{"compound": "lanthanum-doped wurtzite GaN (8.33% of cation sites)", "system": "(0001)-oriented film at -1% biaxial strain, single Ga44La4N48 special quasirandom structure, monodomain", "method": "GGA-PBEsol", "remark": "not checked against measurements", "C11 [GPa]": 300, "C12 [GPa]": 136, "C13 [GPa]": 105, "C33 [GPa]": 329, "C44 [GPa]": 73}
{"compound": "hydrogen interstitial (H_i) in low-density amorphous InGaZnO4, density 5.24 g/cc", "system": "charge -1, H coordinated by 2 In (1.84 Å, 1.87 Å), nearest-neighbour O of H at 2.40 Å", "method": "r²SCAN", "remark": "a learned potential made the glass; this method's wavenumbers just missed their lab check", "highest-frequency H vibrational mode (harmonic) [cm⁻¹]": 1525, "Bader charge of the hydrogen atom [e]": -0.39}
{"compound": "reaction RuCp2* → Ru(Cp)* + (Cp)* on Ru(0001) precovered with 7.5 H per nm²", "system": "simulation cell of 1.59 nm² in the surface plane", "method": "r²SCAN+rVV10//rev-vdW-DF2", "remark": "the same calculation in rev-vdW-DF2 missed its lab check on clean surfaces' barriers; DFT didn't follow the whole path; the clean surface's value is doubtful", "transition-state destabilization relative to the clean surface, both energies referenced to the gas (positive = less stable) [eV]": 0.34}
{"compound": "splitting of chemisorbed CH3Cl into adsorbed CH3 and a chlorine adatom on Si-terminated CoSi2(111)", "method": "optB88-vdW//rev-vdW-DF2", "remark": "the same calculation in rev-vdW-DF2 missed its lab check", "transition-state energy relative to the adsorbed reactant [eV]": 1.00, "TS energy vs. gas-phase reactant [eV]": 0.66}
{"compound": "aqueous cleavage of the Si-O bond of SiF3-OPO(OH)2 (a cluster model of phosphosilicate glass) by water (helped by H3PO4)", "system": "3 additional explicit water molecules, 1 M etchant, associative mechanism", "method": "PBE0-D3(BJ)/SMD//B3LYP-D4", "remark": "this method missed its lab check", "product-complex free energy at 25 °C, referenced to the free reactants [kJ/mol]": -31.8}
{"compound": "F2/Cu2O(111) adsorption system with a bare substrate", "system": "coverage 0.81 per nm², reacted: split into 2 × F (on Cu), 1 F-F bond opened", "method": "RPBE-D3//r²SCAN+rVV10", "remark": "not checked against measurements; the gap nearly closes, so it's sensitive to the cell and method; distant slab atoms move, so it may depend on the cell's size; the surface is metastable, as it has a lower form", "reactive adsorption energy from the gas (negative if exothermic) [eV]": -5.45}
{"compound": "MoO2Cl2 adsorption on OH- and H-covered Si(100)-2×1, one OH and one H per dimer, all OH on the same side of the row", "system": "coverage 0.85 per nm², reacted: 1 of its O on 1 Si, its Mo on 1 Si, inserted into a surface bond, and in the surface 1 Si-Si bond opened", "method": "r²SCAN+rVV10", "remark": "not checked against measurements; other products may be lower", "reactive adsorption energy from the gas (negative if exothermic) [eV]": -1.41}
{"compound": "the reaction CH3CH* → CH2CH* + H* on Ir(111)", "method": "RPBE//rev-vdW-DF2", "transition-state energy relative to the adsorbed reactant [eV]": 0.46}
{"compound": "free-standing (0001) film of 8 cation layers cut from layered hexagonal (P63/mmc) GaN", "system": "indices in the a, b, c = 3.3, 3.3, 4.7 Å setting, adsorbate-free", "method": "r²SCAN+rVV10", "remark": "not checked against measurements", "mean metal–ligand bond distance ⟨d⟩ in metal layer 1 numbered from the surface and averaged over the two faces [Å]": 1.933, "mean metal–ligand bond distance ⟨d⟩ in metal layer 2 numbered from the surface and averaged over the two faces [Å]": 1.943, "mean metal–ligand bond distance ⟨d⟩ in metal layer 3 numbered from the surface and averaged over the two faces [Å]": 1.940, "mean metal–ligand bond distance ⟨d⟩ in metal layer 4 numbered from the surface and averaged over the two faces [Å]": 1.940}
{"compound": "amorphous AlOF", "system": "reaction Al(hfac)3* → Al vacancy + Al(hfac)3(g) at a top Al atom (originally bonded to 4 F and 2 O), in a rebuilt form of the surface, 1.39 nm² cell", "method": "rev-vdW-DF2//r²SCAN+rVV10", "remark": "not checked against measurements; a state may be metastable; crowded by its periodic images; one site of one small amorphous model", "E_des of the etch product [eV]": 1.85}
{"compound": "C at the Σ11 (113)[1-10] symmetric tilt grain boundary in fcc Cu", "system": "1.18 solute atoms per nm²", "method": "GGA-PBEsol", "remark": "the same calculation in r2SCAN missed its lab check", "impurity segregation energy at its preferred segregation site, relative to its preferred site in bulk copper (negative if bound) [eV]": -0.79}
{"compound": "neutral Na atom interacting with a neutral Rh atom in vacuum", "system": "lowest state found, V(r)/(Z_1Z_2e²/4πε_0r)", "method": "scalar-relativistic r²SCAN", "remark": "not checked against measurements", "φ(r = 0.2 Å)": 0.257, "φ(r = 0.25 Å)": 0.198, "φ(r = 0.3 Å)": 0.155, "φ(r = 0.35 Å)": 0.124, "φ(r = 0.4 Å)": 0.102, "φ(r = 0.45 Å)": 0.0838}